| Formula | System | Theory | ¹⁷O quadrupole coupling constant [MHz] | Local spin population from Voronoi analysis [electrons] |
|---|---|---|---|---|
| theta-Al₂O₃ | N substitutional on O, charge 0, spin 1/2, on the O site with 3 Al at a mean 1.79 Å, about Cs symmetry, nucleus: O with 3 Al at 1.75 to 1.87 Å, 2.85 Å from the atom with the most spin, mean of 2 alike | r2SCAN on HSE06 geometries | 2.78 | 0.012 |